First-principles data

r²SCAN + spin-orbit coupling predicts that La5Cu4As4O4Cl2 (space group I4/mmm) (r2SCAN structure) has a ballistic-limit conductance per cross-sectional area, current crossing the (001) plane of 0.000458 ×10¹⁵ S/m², a ballistic-limit conductance per cross-sectional area, current crossing the (100) plane of 0.173 ×10¹⁵ S/m², a ballistic-limit conductance per cross-sectional area, current crossing the (110) plane of 0.152 ×10¹⁵ S/m², a ballistic-limit conductance per cross-sectional area, current crossing the (101) plane of 0.173 ×10¹⁵ S/m² and a ballistic-limit conductance per cross-sectional area, current crossing the (111) plane of 0.152 ×10¹⁵ S/m².

TASK predicts that orthorhombic B1 Co1 Re1 (space group Pnma, orthorhombic) (remark: not checked against measurements; the lattice has imaginary phonons at 295 K in one or more functionals) has a ballistic-limit conductance per cross-sectional area, current crossing the (111) plane of 0.655 ×10¹⁵ S/m² and an orientation-averaged ballistic conductance per unit area of 0.558 ×10¹⁵ S/m².

RPBE predicts that orthorhombic Cu2 Lu1 (space group Imma, orthorhombic) (remark: not checked against measurements) has a ballistic-limit conductance per cross-sectional area, current crossing the (001) plane of 0.521 ×10¹⁵ S/m², a ballistic-limit conductance per cross-sectional area, current crossing the (100) plane of 0.750 ×10¹⁵ S/m², a ballistic-limit conductance per cross-sectional area, current crossing the (010) plane of 0.485 ×10¹⁵ S/m², a ballistic-limit conductance per cross-sectional area, current crossing the (110) plane of 0.730 ×10¹⁵ S/m², a ballistic-limit conductance per cross-sectional area, current crossing the (101) plane of 0.706 ×10¹⁵ S/m² and a ballistic-limit conductance per cross-sectional area, current crossing the (011) plane of 0.510 ×10¹⁵ S/m².

HSE06 hybrid DFT gives orthorhombic Ge1 Lu1 Pd1 (space group Imm2, orthorhombic) (r2SCAN structure, axes a < c < b) a ballistic-limit conductance per cross-sectional area, current crossing the (001) plane of 0.220 ×10¹⁵ S/m², a ballistic-limit conductance per cross-sectional area, current crossing the (100) plane of 0.387 ×10¹⁵ S/m², a ballistic-limit conductance per cross-sectional area, current crossing the (010) plane of 0.198 ×10¹⁵ S/m², a ballistic-limit conductance per cross-sectional area, current crossing the (110) plane of 0.381 ×10¹⁵ S/m², a ballistic-limit conductance per cross-sectional area, current crossing the (101) plane of 0.353 ×10¹⁵ S/m² and a ballistic-limit conductance per cross-sectional area, current crossing the (011) plane of 0.219 ×10¹⁵ S/m².